Calculated properties

| Formula | System | Theory | Remark | net spin moment, q = 0 [Bohr magnetons] | Closest-neighbor bond length of the Br atom, to C, charge state 0 [Å] | IAO-based partial atomic charge on Br at total charge 0 [e] |
|---|---|---|---|---|---|---|
| •C≡Si3 center with Br added close to the SiO₂/4H-SiC{0001} interface | 0.9 Å into the 4H-SiC from interface 2, the C face, (000-1), of 4H-SiC against SiO2 | hybrid DFT (HSE06) | one site in one model; its depth differs with its charge | 0.00 | 1.943 | 0.13 |